Calculated properties

ZrO2(-111) (monoclinic, hydroxylated, bridging OH at 4.5 nm⁻²), surface O atom (bonded to H and Zr, and to Ta of the adsorbate; 0.8 Å above the adsorbate-free surface's top heavy atom) beside intact adsorbed Ta(NMe2)5, coverage 0.75 per nm² by r2SCAN+rVV10 (remark: at best metastable, as a reacted form is lower; a bond of the surface opens) => length of the O–H bond 0.97 angstrom, length of the O–Zr bond 2.13 angstrom, bond length between surface O and adsorbate Ta 2.19 angstrom
ferroelectric orthorhombic hafnium(IV) oxide, oxygen interstitial complexed with an oxygen interstitial (O_i–O_i), charge +1, spin 1/2, about C1 symmetry, nucleus: O with 3 Hf at 2.04 to 2.18 Å, 2.44 Å from the atom with the most spin by HSE06 (remark: this charge is never the stable one; the electron may be partly the host's own) => isotropic ¹⁷O HFCC -6.21 MHz, ¹⁷O dipolar hyperfine coupling T (A∥ = a_iso + 2T) -8.92 MHz, ¹⁷O quadrupole coupling constant 1.41 MHz, η_EFG 0.79, net unpaired spin inside the atomic Voronoi polyhedron 0.050 electrons, s contribution to the site's PAW-sphere spin magnetisation 0.001 electrons
amorphous In-Ga oxide (In:Ga = 1:1), H atom (neighbours In at 1.82 Å (which has 4 O), In at 2.10 Å (4 O); nearest O at 2.61 and 2.71 Å) at an O vacancy holding one H (charge +1; as H on metal; the missing O was bonded to 3 In and 1 Ga; nearest metals In at 2.0 Å, In at 2.1 Å, Ga at 2.4 Å, In at 2.6 Å and In at 3.8 Å) by HSE06 on r2SCAN geometries (remark: such values missed their lab check, which had only other elements; a learned potential made the glass) => ²H NMR quadrupolar coupling parameter C_Q 0.053 MHz, quadrupolar asymmetry 0.38
dissociation of adsorbed cyclo[CCCH2CH2CCHCH2CH] into cyclo[CCCH2CH2CCCH2CH]* and H* on Ir(100) by harmonic transition-state theory on optB88-vdW//rev-vdW-DF2 (remark: the same calculation in rev-vdW-DF2 missed its lab check on barriers) => log10 of the forward rate constant in s⁻¹ at 200 °C 11.3, log10 of the forward rate constant in s⁻¹ at 300 °C 11.6, log10 of the forward rate constant in s⁻¹ at 400 °C 11.9, base-10 logarithm of the per-site reverse rate constant in s⁻¹ at 300 °C and unit coverages 6.3
lone Fe adatom at a square-microfaceted A step on Hf(0001) by transition-state theory on r2SCAN+rVV10 with PBEsol's prefactor (remark: this method missed its lab check on barriers; functionals disagree on its spin; the slab's magnetism may be an artefact; the prefactor is assumed, and may be tenfold off) => exchange-mediated step-descent rate per path, 25 °C 260 s⁻¹, exchange-mediated step-descent rate per path, 100 °C 33000 s⁻¹, exchange-mediated step-descent rate per path, 250 °C 8.2e+06 s⁻¹, exchange-mediated step-descent rate per path, 400 °C 1.8e+08 s⁻¹
Si2H6 adsorbed on the hydroxylated (010) surface of β-Ga2O3 bearing 5.8 terminal OH/nm² and 5.8 bridging OH/nm², coverage 0.73 per nm², intact by r2SCAN+rVV10 => vacuum-level change caused by the adsorbate -0.06 eV
amorphous In-Ga-Zn oxide (In:Ga:Zn = 1:3:6), O atom (bonded to 2 In and 2 Zn; 3.87 Å from the defect) at an O vacancy (charge +2; the missing O was bonded to 3 In and 1 Zn; nearest metals Zn at 2.4 Å, In at 2.4 Å, In at 2.5 Å, In at 2.7 Å and In at 2.9 Å) by r2SCAN (remark: not checked against measurements; a learned potential made the glass; includes a lasting rearrangement of the glass; without the cell's charged background, about 0.2 eV higher per unit of positive charge; with the core hole its sign may differ) => O 1s binding energy shift without final-state effects, relative to the O average in the defect-free film 0.61 eV, O 1s binding energy shift in the initial-state approximation, relative to the same atom without the defect 0.27 eV
MgCp2 adsorbed on bare cubic TaN(100), distorted, coverage 0.65 per nm², intact by r2SCAN+rVV10 (remark: partly dissociated, with a bond stretched by over 18%; the thin slab distorts; the surface is metastable, as it has a lower form) => Bader charge on the adsorbate (net, positive for electron loss) -0.71 e, work function shift upon adsorption -0.23 eV
substitutional Ga on the Ni site in amorphous Ni50Zr50, mean over sites by r2SCAN (remark: not checked against measurements; a learned potential made the glass; only 2 sites gave a value) => substitutional formation energy referenced to bulk Ga and bulk Ni -0.07 eV
gas-phase dissociation SnMe(OMe)2 → Sn(OMe)2 + CH3 by CCSD(T)//ωB97X-D3(BJ) (remark: not checked against measurements) => D_0 0.73 eV
OH–Si(111) with one OH on every atop site, band of the Si-O stretch of OH bonded to Si (the higher in wavenumber of 2 such; one mode per cell) at the reacting site before the step O-H* + HfCl4 → O-HfCl3* + HCl, 1.2 nm² cell by r2SCAN+rVV10 (remark: an idealized termination) => harmonic normal-mode frequency 853 1/cm, harmonic band position after H → D exchange 851 1/cm
amorphous In-Ga-Zn oxide (In:Ga:Zn = 1:1:2), O atom (of a hydroxyl; neighbours Zn at 2.10 Å (which has 4 O), Zn at 2.13 Å (4 O), In at 2.19 Å (5 O); H at 0.989 Å; 0.99 Å from the defect) at interstitial H (charge -1; as a hydroxyl; nearest metals Zn at 2.5 Å, Zn at 2.6 Å, Ga at 2.7 Å, In at 2.9 Å and Zn at 3.0 Å) by r2SCAN ΔSCF (remark: a learned potential made the glass; metals trap two of the electrons, and in HSE06 such forms are almost never as stable as charge +1; includes a lasting rearrangement of the glass; without the cell's charged background, about 0.2 eV higher per unit of positive charge) => XPS chemical shift ΔEb of the O 1s level relative to its mean in the defect-free film 1.00 eV